Computed values

formula	symmetry	case	method	remark	result
NiCo₂RuSi₈	Cmmm, No. 65	+2% biaxial strain in the (001) plane	GGA-PBEsol	-	density of states within about 0.4 eV of the Fermi energy 0.349 states/eV per atom; energy difference ΔE with respect to the unstrained lattice 7.319 meV per atom; direction-averaged in-plane stress σ_ip (positive for tension) 4.331 GPa
PbGe₂C	P3m1, No. 156	-	DFT-LDA	-	density of states within about 0.2 eV of the Fermi energy 0.469 states/eV per atom
TaWS₄	P3̄m1, No. 164	-	r²SCAN	doubtful: it includes the strain energy of another functional's geometry	enthalpy of formation -1.02 eV/atom
Al₂PSb	R3m, No. 160	-	GGA-PBEsol	-	atomic volume 24.6 Å3/atom